DFT results

compound, case, functional, remark, "infrared intensity (per cell, field normal to the surface) [km/mol]"
α-cristobalite SiO2(101) surface with 4.9 single silanol groups per nm², "band of the C-C stretch of CH3 bonded to C (mixed with the N-C stretch of CH3 bonded to N; 2 modes per cell) at the reacting site after the step O-H* + Hf(NEtMe)4 → O-Hf(NEtMe)3* + HNEtMe, slab model with a cell area of 1.6 nm²", rev-vdW-DF2, not checked against measurements; the product may have lower forms, 84
Si(110) surface with all other sites capped by H, "band of the rock of SiH2 bonded to Cl and Ge (one mode per cell) at the reacting site before the step SiH2Cl* → SiH* + HCl(g) (at two bonded surface atoms (Ge-SiH2Cl and Ge-H)), slab model with a cell area of 1.3 nm²", r2SCAN+rVV10, "not checked against measurements; this method's intensities are noisy on Si and Ge, and weak ones by twofold or more", 0.3